DFT results

## sodium strontium rhenium oxide (NaSr<sub>2</sub>ReO<sub>6</sub>) (space group I4/m)
r2SCAN results
enthalpy of formation: -2.51 eV per atom

## lithium tetrafluoronickelate(II) (space group I4/mmm)
r²SCAN+U results
enthalpy of formation: -2.77 eV per atom

## lithium thallium gallium fluoride (LiTl<sub>2</sub>GaF<sub>6</sub>) (space group Fm-3m)
r2SCAN results
enthalpy of formation: -2.61 eV per atom

## Mg-Hg-In compound Mg<sub>11</sub>Hg<sub>4</sub>In<sub>3</sub> (space group Fm-3m)
r2SCAN results
enthalpy of formation: -0.09 eV per atom

## magnesium zirconium sulfide (MgZr<sub>2</sub>S<sub>4</sub>) (space group P2/m)
PBEsol results
enthalpy of formation: -1.59 eV per atom

## niobium trisulfide (space group P2<sub>1</sub>/m)
r²SCAN+rVV10 results
enthalpy of formation: -0.93 eV per atom

## SnLi<sub>2</sub>GeF<sub>6</sub> (space group R3m)
r2SCAN results
enthalpy of formation: -2.64 eV per atom

## barium magnesium germanide (BaMg<sub>9</sub>Ge<sub>2</sub>) (space group P6/mmm)
r2SCAN results
enthalpy of formation: -0.13 eV per atom

## Ge<sub>2</sub>SiO<sub>7</sub>B (space group P2)
r²SCAN+rVV10 results
enthalpy of formation: -2.19 eV per atom

## lead niobium selenide (PbNbSe<sub>2</sub>) (space group P-6m2)
r²SCAN+rVV10 results
enthalpy of formation: -0.80 eV per atom

## ferrosoferric oxide (space group P4<sub>1</sub>)
r²SCAN+U results
enthalpy of formation: -1.66 eV per atom
observed: Fe3O4 (Fd-3m): formation enthalpy -1118.4 kJ/mol

## thallium calcium tin telluride (Tl<sub>2</sub>CaSnTe<sub>4</sub>) (space group I-42m)
r²SCAN+rVV10 results
enthalpy of formation: -0.67 eV per atom

## barium palladium bismuth antimonide (BaPd<sub>2</sub>BiSb) (space group P4/nmm)
r2SCAN results
enthalpy of formation: -0.80 eV per atom

## strontium zinc silicide (SrZnSi) (space group P6<sub>3</sub>/mmc)
PBEsol results
enthalpy of formation: -0.46 eV per atom

## ordered Zr<sub>0.5</sub>Ti<sub>0.5</sub>Te<sub>2</sub> (space group P-3m1)
r²SCAN+D4 results
enthalpy of formation: -0.94 eV per atom

## Sr4SnS5 (space group Imm2)
HSE06 results
enthalpy of formation: -1.94 eV per atom